amorphous InGaZnO4 with 6.9 OH per nm², band of the W-F stretch of F bonded to W (the higher in wavenumber of 2 such; one mode per cell) at the reacting site before the step O-H* + O-WF5* → (O)2WF4* + HF (earlier: WF6 binds at O-H and loses F as HF), 1.2 nm² cell; DFT-PBEsol (remark: one small patch, and a learned potential made the glass); average interatomic distance in the bonds that stretch 1.868 Å
amorphous Al₂O₃ surface with 7.2 OH groups per nm², band of the Al-O stretch of O bonded to two Al and Hf (one mode per cell) at the reacting site after the step O-H* + HfCl4 → O-HfCl3* + HCl, cell area 1.1 nm²; DFT-PBEsol (remark: one small patch, and a learned potential made the glass; other bonds also changed, which the equation doesn't show; the product may have lower forms); average interatomic distance in the bonds that stretch 1.840 Å
pristine Cu(110), band of the antisymmetric N-C stretch of CH3 bonded to N (mixed with the rock of CH3 bonded to N; one mode per cell) at the reacting site after the step SiMe3(NMe2) → SiMe3* + NMe2*, cell area 1.1 nm²; rev-vdW-DF2 (remark: the product may have lower forms); average interatomic distance in the bonds that stretch 1.467 Å
α-cristobalite SiO₂(101) surface with 4.9 single silanol groups per nm², band of the Si-O stretch of OH bonded to La and Si (mixed with the motion of the slab's own bonds; the higher in wavenumber of 2 such; one mode per cell) at the reacting site after the step La-O-H* + HfCl4 → La-O-HfCl3* + HCl (earlier: LaCp3 binds at O-H and loses Cp as CpH, then H2O replaces the grafted group's Cp with OH, releasing CpH (twice)), cell area 1.6 nm²; r2SCAN+rVV10 (remark: the product may have lower forms); average interatomic distance in the bonds that stretch 1.622 Å; bond-projected interatomic force constant in Cartesian coordinates 25.8 eV/Å²; relative weight of the specified vibration in the band 58 %
hydroxylated m-HfO₂(1̄11) with 2.3 terminal and 2.3 bridging OH groups per nm², band of the symmetric Hf-O stretch of OH bonded to two Hf (mixed with the bend of OH bonded to two Hf; Hf-O stretch of OH bonded to two Hf; 2 modes per cell) at the reacting site before the step O-H* + O-HfCl3* → (O)2HfCl2* + HCl (earlier: HfCl4 binds at O-H and loses Cl as HCl), cell area 1.3 nm²; r2SCAN+rVV10; average interatomic distance in the bonds that stretch 2.117 Å; bond-projected interatomic force constant in Cartesian coordinates 6.4 eV/Å²
adsorbate-free Si(100) with tilted dimers in a p(2×2) arrangement, band of the symmetric C-H stretch of CH3 bonded to N (5 modes per cell) at the reacting site after the step HfCp(NMe2)3 → Hf(C5H5)(NMe2)2* + NMe2*, cell area 1.2 nm²; rev-vdW-DF2 (remark: the product may have lower forms); average interatomic distance in the bonds that stretch 1.108 Å
(101̄0) surface of β-Si₃N₄ bearing 4.5 NH₂ and 4.5 NH per square nanometer, band of the symmetric N-H stretch of hydrogen-bonded NH2 bonded to Si (one mode per cell) at the reacting site after the step N-H* + HfCl4 → N-HfCl3* + HCl, cell area 1.3 nm²; r2SCAN+rVV10 (remark: the product may have lower forms); average interatomic distance in the bonds that stretch 1.015 Å; bond-projected interatomic force constant in Cartesian coordinates 40.2 eV/Å²; H-bond length d(H···N) 2.19 Å
pristine Rh(111), band of the Mo-Cl stretch of Cl bonded to Mo (one mode per cell) at the reacting site after the step MoO2Cl2 → MoO2Cl* + Cl*, cell area 1.0 nm²; DFT-PBEsol (remark: the product may have lower forms); average interatomic distance in the bonds that stretch 2.252 Å
bare Ir(111), band of the C-H stretch of CH bonded to two C and Pt (2 modes per cell) at the reacting site after the step Pt(MeCp)Me3 → Pt(MeCp)Me2* + Me*, 1.0 nm² cell; r2SCAN+rVV10 (remark: other bonds also changed, which the equation doesn't show; the product may have lower forms); average interatomic distance in the bonds that stretch 1.083 Å; bond-projected interatomic force constant in Cartesian coordinates 33.2 eV/Å²
pristine W(110), band of the antisymmetric C-H stretch of CH3 bonded to Si and W (2 modes per cell) at the reacting site after the step SiMe3(NMe2) → SiMe3* + NMe2*, cell area 1.1 nm²; r2SCAN+rVV10 (remark: the product may have lower forms); average interatomic distance in the bonds that stretch 1.094 Å; bond-projected interatomic force constant in Cartesian coordinates 30.3 eV/Å²
AlN(101̄0) with NH₂ and H coadsorbed one per site on all first-layer Al and N atoms respectively, band of the symmetric Si-C stretch of CH3 bonded to Si (mixed with the Al-N stretch of NH bonded to Al and Si; Si-N stretch of NH bonded to Al and Si; the lower in wavenumber of 2 such; one mode per cell) at the reacting site after the step N-H* + SiMe3(NMe2) → N-SiMe3* + HNMe2, cell area 0.9 nm²; r2SCAN+rVV10 (remark: the product may have lower forms); average interatomic distance in the bonds that stretch 1.880 Å; bond-projected interatomic force constant in Cartesian coordinates 14.0 eV/Å²
pristine Mo(110), band of the antisymmetric C-H stretch of CH3 bonded to Mo and Si (2 modes per cell) at the reacting site after the step SiHMe3 → SiMe3* + H*, cell area 1.1 nm²; DFT-PBEsol (remark: the product may have lower forms); average interatomic distance in the bonds that stretch 1.103 Å
hydroxylated monoclinic ZrO₂(1̄11) (bridging OH density 4.5 nm⁻²), band of the Hf-Cl stretch of Cl bonded to Hf (mixed with the Hf-O stretch of O bonded to Hf and three Zr; one mode per cell) at the reacting site after the step O-H* + O-HfCl3* → (O)2HfCl2* + HCl (earlier: HfCl4 binds at O-H and loses Cl as HCl), cell area 1.3 nm²; rev-vdW-DF2 (remark: the product may have lower forms); average interatomic distance in the bonds that stretch 2.368 Å
pristine Ru(0001), band of the C-C stretch of CH3 bonded to C (the 3rd highest in wavenumber of 4 such; one mode per cell) at the reacting site after the step SiH3(NiPr2) → SiH3* + NiPr2*, cell area 1.0 nm²; rev-vdW-DF2 (remark: the product may have lower forms); average interatomic distance in the bonds that stretch 1.534 Å
(2×1)-reconstructed Ge(100) surface with each dimer atom capped by a single H, band of the Ge-N stretch of N bonded to two C and Ge (mixed with the motion of the slab's own bonds; the lower in wavenumber of 2 such; one mode per cell) at the reacting site after the step Ge-H* + Hf(NEtMe)4 → Ge-NEtMe* + HfH(NEtMe)3, cell area 1.3 nm²; DFT-PBEsol (remark: the product may have lower forms); average interatomic distance in the bonds that stretch 1.858 Å